Calculated properties

amorphous In-Ga-Zn oxide (In:Ga:Zn = 2:1:2), O atom (bonded to 4 Zn; 3.72 Å from the defect) at an O vacancy (charge +2; the missing O was bonded to 1 In and 3 Zn; nearest metals Zn at 1.9 Å, Zn at 2.4 Å, Zn at 2.4 Å, In at 2.6 Å and Zn at 3.1 Å)
functional: r²SCAN
remark: not checked against measurements; a learned potential made the glass; without the cell's charged background, about 0.2 eV higher per unit of positive charge; with the core hole its sign may differ
initial-state chemical shift of the O 1s binding energy from its mean in the defect-free film: 0.08 eV
initial-state O 1s core-level binding energy shift relative to the same atom in the defect-free structure: -0.07 eV

CoCl on Al/Co-terminated CoAl(110) with 6.6 preadsorbed CH3 per nm², in-plane cell area 0.91 nm²
functional: r2SCAN+rVV10//rev-vdW-DF2
remark: the same calculation in rev-vdW-DF2 missed its lab check on clean surfaces; the slab's lower magnetic state isn't used
E_form (ref. Co(s), HCl(g), H2(g)): 0.17 eV

bare InP(110), etch step *InBr + Br2(g) → *InBr-Br + Br (on 1 P), where Br is shared with In (Br2 splitting its Br-Br bond; once the site has reacted with 1 Br2), 1.47 nm² cell
functional: HSE06-D3(BJ)//r2SCAN+rVV10
remark: not checked against measurements; a higher saddle may lie on the way; a lower path may exist; the saddle covers only a later part of the step
activation energy from the initial state: 0.69 eV
relative energy of the transition state, with the separated reactants as zero: -1.85 eV

La-doped Pbcn HfO2 (6.25 cat.% La) with compensating O vacancies on 1.56% of O sites, in-plane lattice fixed to the polar phase's (001) plane at -3% biaxial strain, most stable orientation of this phase, one Hf30La2O63 special quasirandom structure
functional: r²SCAN
remark: not checked against measurements
relative energy with respect to the ferroelectric Pca2_1 film: -23.6 meV per formula unit

Ta on Ru's site in amorphous Ru72B28, mean over sites
functional: r²SCAN
remark: this method missed its lab check; a learned potential made the glass; some hops differ from the host atom's; only 2 sites gave a value; sites were chosen for an easy hop of the host's atom
vacancy-hop activation energy relative to Ru self-diffusion (migration barrier difference minus binding energy): -0.43 eV

strontium-doped Hf0.75Zr0.25O2 in the polar Pca2_1 phase, Sr on 6.25% of cation sites with compensating V_O on 3.12% of O sites, unstressed, one Hf23Zr7Sr2O62 SQS, uniform polarization inversion, polar → tetragonal → reversed polar
functional: PBEsol
remark: not checked against measurements; the tetragonal structure is distorted
energy barrier for polarization reversal: 61.4 meV per formula unit
ΔE between final and initial polarization states, E_final − E_initial, with dopants kept on their original sites: 59.7 meV per formula unit
P_s = ΔP/2 along the c axis: 42.3 μC/cm²

Mg and Zr co-doped wurtzite Al0.75Sc0.25N (8.33% and 8.33% of cation sites, respectively), σ = 0, Al28Sc12Zr4Mg4N48 SQS (one configuration), lowest path found for P reversal of 48 f.u., no constraint on the path
functional: HSE06 on r2SCAN+rVV10 geometries
computed energy band gap (at the transition state): 2.56 eV

gallium antimonide (F-43m, No. 216), Ga recoil, T = 0 K, N = 144 atoms, CN = 4 (Sb), PKA direction [0.27 -0.77 1], 48° off the PKA→Sb bond vector, impact parameter b = 1.1 Å to Ga 4.2 Å ahead
functional: r2SCAN molecular dynamics
remark: not checked against measurements
TDE for any surviving defect: 7.24 eV
displacement threshold energy E_d for creating a Frenkel pair of any atom: 7.24 eV